DFT results

At the r2SCAN+U and PBEsol+U level, FeIn2O4 (I41/amd) shows a strongest infrared line of 344 cm-1, a strongest infrared line's intensity of 2464 km/mol, a total infrared intensity of 4663 km/mol and a highest polar longitudinal frequency of 571 cm-1. According to r2SCAN+rVV10 and r2SCAN, AgCd$_2$AlSe$_4$ (I-42m, No. 121) has a strongest infrared line of 353 cm-1, a strongest infrared line's intensity of 645 km/mol, a total infrared intensity of 1621 km/mol and a highest polar longitudinal frequency of 372 cm-1.